Calculated properties

| formula | space group | functional | remark | result |
|---|---|---|---|---|
| rhombohedral FrFeF6 | R-3m | DFT-PBEsol | doubtful: two programs disagree under PBEsol | m_h* (harmonic average over directions) 3.544 m_e; max. atomic spin moment m_s 2.241 μ_B |
| tetragonal K2MgSnSe4 | I-4 | DFT-PBEsol | - | m_h* (harmonic average over directions) 0.676 m_e |
| rhombohedral Cu3VSe3Te | R3m | LDA+U | - | m_h* (harmonic average over directions) 0.450 m_e; Voigt–Reuss–Hill shear modulus 21.80 GPa; VRH-averaged elastic modulus E 55.31 GPa; c11 66.00 GPa; c12 23.59 GPa |
| tetragonal RbClF | I4/mmm | DFT-PBEsol | doubtful | m_h* (harmonic average over directions) 3.456 m_e |
| tetragonal ordered KI0.25Cl0.25Br0.5 | I-4 | DFT-r2SCAN | doubtful | m_h* (harmonic average over directions) 9.186 m_e |
| monoclinic CaPb2TeO6 | C2/m | DFT-r2SCAN | - | m_h* (harmonic average over directions) 1.747 m_e |
| orthorhombic ZnSiO3 | Amm2 | DFT-HSE06 | doubtful | m_h* (harmonic average over directions) 1.777 m_e |
| tetragonal Cd6SeTe5 | P-4m2 | DFT-PBEsol | - | m_h* (harmonic average over directions) 0.133 m_e; Voigt–Reuss–Hill shear modulus 14.26 GPa; VRH-averaged elastic modulus E 38.52 GPa; c11 66.64 GPa; c12 26.01 GPa |
| monoclinic Sr2LaNbO6 | C2/m | DFT-PBEsol | - | m_h* (harmonic average over directions) 3.280 m_e; Voigt–Reuss–Hill shear modulus 46.46 GPa; VRH-averaged elastic modulus E 124.7 GPa; polycrystalline Poisson's ratio ν (Hill average) 0.342; longitudinal sound velocity v_l (polycrystalline) 5.884 km s⁻¹ |
| monoclinic ordered MgSi0.5Ge0.5N2 | Pc | r2SCAN+D3(BJ) | - | m_h* (harmonic average over directions) 1.667 m_e |
| trigonal HfSn2S2Se4 | P3m1 | DFT (LDA) | doubtful: the gap is so narrow that the bands may be inverted | m_h* (harmonic average over directions) 0.236 m_e |
| tetragonal BaGa2SiN4 | I-42m | DFT-PBEsol | doubtful: the gap is so narrow that the bands may be inverted | m_h* (harmonic average over directions) 0.834 m_e |
| monoclinic Li2TlAlSe2S2 | C2 | DFT-r2SCAN | - | m_h* (harmonic average over directions) 1.350 m_e |
| monoclinic BeMn3S4 | Cm | HSEsol | doubtful | m_h* (harmonic average over directions) 1.480 m_e |
| monoclinic Sr4S3O | C2/m | DFT-r2SCAN | - | m_h* (harmonic average over directions) 0.571 m_e |
| orthorhombic K2Li2ZrTe4 | C222 | DFT-PBEsol | - | m_h* (harmonic average over directions) 0.582 m_e; Voigt–Reuss–Hill shear modulus 6.45 GPa; VRH-averaged elastic modulus E 16.83 GPa; polycrystalline Poisson's ratio ν (Hill average) 0.305; longitudinal sound velocity v_l (polycrystalline) 2.439 km s⁻¹ |
| tetragonal Sr2SiO4 | I4/mmm | WC | - | m_h* (harmonic average over directions) 1.162 m_e |
| tetragonal YTeI | P4/nmm | DFT (LDA) | - | m_h* (harmonic average over directions) 0.361 m_e |
| tetragonal CaCu2SiTe4 | I-42m | DFT-PBEsol | - | m_h* (harmonic average over directions) 0.475 m_e |
| SnGe3S8 | P-4 | GLLB-SC | - | m_h* (harmonic average over directions) 0.710 m_e |
| orthorhombic CsRbLi4F6 | Cmmm | DFT-r2SCAN | doubtful | m_h* (harmonic average over directions) 1.404 m_e |
| Ni2GeO6 | C2/m | r2SCAN+rVV10 | - | m_h* (harmonic average over directions) 2.556 m_e |
| rhombohedral ordered Mg0.2Cd0.2Zn0.6Te | R3m | DFT-PBEsol | - | m_h* (harmonic average over directions) 0.238 m_e; Voigt–Reuss–Hill shear modulus 17.68 GPa; VRH-averaged elastic modulus E 46.85 GPa; c11 71.85 GPa; c12 31.05 GPa |
| Ba2Ag5BiSe6 | C2/m | BEEF-vdW | - | m_h* (harmonic average over directions) 0.866 m_e |
| BeCd4S2Se3 | R3m | DFT-PBEsol | - | m_h* (harmonic average over directions) 0.258 m_e |
| AuAlSe2 | I-42d | DFT-r2SCAN | - | m_h* (harmonic average over directions) 0.271 m_e |
| YLiO2 | P63/mmc | DFT-r2SCAN | - | m_h* (harmonic average over directions) 1.394 m_e |
| rhombohedral ordered In0.6Al0.4P0.8As0.2 | R3m | optB88-vdW | - | m_h* (harmonic average over directions) 0.214 m_e |
| monoclinic Ba2ZnO2Cl2 | C2/m | DFT-PBEsol | doubtful | m_h* (harmonic average over directions) 2.709 m_e |
| Ga2AlP2As | Cm | DFT-r2SCAN | - | m_h* (harmonic average over directions) 0.241 m_e; Voigt–Reuss–Hill shear modulus 52.39 GPa; VRH-averaged elastic modulus E 130.1 GPa; polycrystalline Poisson's ratio ν (Hill average) 0.242; hardness (Vickers, empirical estimate) 7.911 GPa |
| rhombohedral Al7P5As2 | R3m | DFT-r2SCAN | - | m_h* (harmonic average over directions) 0.429 m_e |
| orthorhombic Al2B4N3P3 | C222 | DFT (LDA) | doubtful: the gap is so narrow that the bands may be inverted | m_h* (harmonic average over directions) 0.538 m_e |